First-principles data

Task: estimate the r²SCAN, without spin-orbit coupling, at 300 K result for open-framework Si (Si24) in No. 63.
Answer: m*_DOS,e 0.87 m₀ and m*_DOS,h 0.79 m₀